First-principles data

Formula  Functional  Shortest interatomic distance across the interface [Å]  Interface dipole potential [eV]
Fm-3m Al(111) on P-3m1 HfS2(0001)  r2SCAN+rVV10  2.55  -1.14